Simulation summary

1. HgWO4 in C2/c: r2SCANh magnetic moment 0.00 Bohr magnetons per atom
2. Cl3 Hg1 Li1 in I-4m2: r2SCAN+rVV10 magnetic moment 0.00 Bohr magnetons per atom
3. B2 Os1 W2 in P4/mnc: DFT-r2SCAN magnetic moment 0.00 Bohr magnetons per atom
4. Fe1 Na1 S2 in I-42d: DFT-r2SCAN magnetic moment 0.00 Bohr magnetons per atom
5. K2CoMnS4 in Fddd: DFT-r2SCAN magnetic moment 0.00 Bohr magnetons per atom
6. Na2 Ni1 S2 in Ibam: DFT-r2SCAN magnetic moment 0.00 Bohr magnetons per atom
7. Mg1 Ni2 Si2 Ti1 in P2₁/m: DFT-r2SCAN magnetic moment 0.00 Bohr magnetons per atom
8. Ba1 Cd1 Pb1 in P-6m2: DFT-r2SCAN magnetic moment 0.00 Bohr magnetons per atom
9. Hf7 Mg2 Os3 Rh6 in P-3m1: DFT-PBE magnetic moment 0.00 Bohr magnetons per atom
10. Ag1 As7 Rb2 in R3: HSEsol magnetic moment 0.00 Bohr magnetons per atom
11. Mn2 O6 Rh1 in C2/m: r2SCAN+U magnetic moment 0.56 Bohr magnetons per atom
12. Rb2PtSbAs in Pnma: DFT-r2SCAN magnetic moment 0.00 Bohr magnetons per atom
13. Be1 Li3 Mn1 N4 in I-4: DFT-PBE magnetic moment 0.00 Bohr magnetons per atom
14. Al2 As1 O6 Rb1 in P-31m: r2SCAN+rVV10 magnetic moment 0.00 Bohr magnetons per atom
15. delafossite AgInO₂ in R-3m: r2SCAN+rVV10 magnetic moment 0.00 Bohr magnetons per atom
16. CsHg(PO4)Xe in C2: r2SCAN+rVV10 magnetic moment 0.00 Bohr magnetons per atom
17. Cd1 Ra1 Tl1 in P6₃/mmc: DFT-r2SCAN magnetic moment 0.00 Bohr magnetons per atom
18. F6 Ra1 V2 in P6₃/mmc: r2SCAN+U magnetic moment 0.00 Bohr magnetons per atom
19. Eu(PF6)F in Cm: r2SCAN+rVV10 (remark: the magnetic order is undecided) magnetic moment 0.78 Bohr magnetons per atom
20. NaLiCrAs in P4/nmm: DFT-r2SCAN magnetic moment 0.00 Bohr magnetons per atom
21. Au1 Co1 O2 in R-3m: r2SCAN+rVV10 magnetic moment 0.00 Bohr magnetons per atom
22. ZrIr in Cmcm: DFT-PBE magnetic moment 0.00 Bohr magnetons per atom
23. CuAlTeSe in Pnma: DFT-PBE magnetic moment 0.00 Bohr magnetons per atom
24. Cr2NbO6 in P42/mnm: r2SCAN+U magnetic moment 0.56 Bohr magnetons per atom